Simulation summary

We ran r²SCAN on PdPtNi2GeSi [P4mm] (-2.4% uniaxial strain along [110], other dimensions held) and found that its mean distance to the nearest neighbour is 2.334 Å, its shortest distance from Pt to its first shell of neighbours is 2.457 Å and its longest distance from Pt to its first shell of neighbours is 3.033 Å.
When Bi$_{4}$S$_{4}$I$_{3}$Cl [Cm] (on the lattice of Bi4Se4I3Cl) is calculated with r²SCAN+D3(BJ), the mean distance to the nearest neighbour is 2.885 Å and the mean distance from the S site to its 3 nearest neighbours is 2.754 Å.
When B2 NiMn [Pm-3m] (+1.6% uniaxial strain along [110], other dimensions held) is calculated with r²SCAN, the mean distance to the nearest neighbour is 2.531 Å, the shortest distance from Ni to its first shell of neighbours is 2.531 Å and the longest distance from Ni to its first shell of neighbours is 2.558 Å.
When MoW$_{2}$TaAs$_{4}$ [Pmm2] (on the lattice of TaW2MoP4) is calculated with r²SCAN, the mean distance to the nearest neighbour is 2.467 Å and the mean distance from the As site to its 6 nearest neighbours is 2.474 Å.
When RhLa$_{2}$ [R$\bar{3}$m] (-2.4% biaxial strain in the (0001) plane, other dimensions held) is calculated with r²SCAN, the mean distance to the nearest neighbour is 2.846 Å, the shortest distance from Rh to its first shell of neighbours is 2.846 Å and the longest distance from Rh to its first shell of neighbours is 2.846 Å.
When Ga$_{2}$AgGe [P4/mmm] (on the lattice of MgGa2Ge) is calculated with GGA-PBEsol, the mean distance to the nearest neighbour is 2.916 Å and the mean distance from the Ag site to its 12 nearest neighbours is 2.942 Å.
When Cs$_{3}$F$_{2}$Br [P$\bar{3}$m1] (-4.5% biaxial strain in the (10-10) plane, other dimensions held) is calculated with r²SCAN, the mean distance to the nearest neighbour is 3.014 Å, the shortest distance from Cs to its first shell of neighbours is 2.929 Å and the longest distance from Cs to its first shell of neighbours is 3.022 Å.
When TaZrC [R3m] (on the lattice of TiTaC) is calculated with r²SCAN, the mean distance to the nearest neighbour is 2.147 Å and the mean distance from the Zr site to its 3 nearest neighbours is 2.220 Å.
When GeBiTe$_{3}$ [R$\bar{3}$] (on the lattice of GeSbTe3) is calculated with rVV10, the mean distance to the nearest neighbour is 2.722 Å and the mean distance from the Bi site to its 6 nearest neighbours is 3.208 Å.
We ran r²SCAN on LaNiCuSi [P-6m2] (on the lattice of SrNiCuSi) and found that its mean distance to the nearest neighbour is 2.544 Å and its mean distance from the La site to its 14 nearest neighbours is 3.338 Å.
When Y3PSe2 [P-3m1] (on the lattice of Y3PS2) is calculated with r²SCAN, the mean distance to the nearest neighbour is 2.761 Å and the mean distance from the Se site to its 6 nearest neighbours is 2.827 Å.
We ran r²SCAN on CuKSe [Cmcm] (on the lattice of KCuS) and found that its mean distance to the nearest neighbour is 2.547 Å and its mean distance from the Se site to its 2 nearest neighbours is 2.251 Å.
When CrV$_{4}$ [R$\bar{3}$m] (+2.25% shear strain between [11-20] and [0001]) is calculated with r²SCAN, the mean distance to the nearest neighbour is 2.499 Å, the shortest distance from V to its first shell of neighbours is 2.484 Å and the longest distance from V to its first shell of neighbours is 2.958 Å.
We ran r²SCAN on fcc Ca [Fm$\bar{3}$m] (+3% uniaxial strain along [111], other dimensions held) and found that its mean distance to the nearest neighbour is 3.936 Å, its shortest distance from Ca to its first shell of neighbours is 3.936 Å and its longest distance from Ca to its first shell of neighbours is 4.015 Å.
We ran r²SCAN+rVV10 on SnS [P6$_{3}$mc] (on the lattice of SnSe) and found that its mean distance to the nearest neighbour is 2.646 Å and its mean distance from the S site to its 3 nearest neighbours is 2.646 Å.
When Ga5AlN6 [Cmmm] (+2% biaxial strain in the (001) plane, other dimensions held) is calculated with r²SCAN, the mean distance to the nearest neighbour is 2.092 Å, the shortest distance from Al to its first shell of neighbours is 2.086 Å and the longest distance from Al to its first shell of neighbours is 2.136 Å.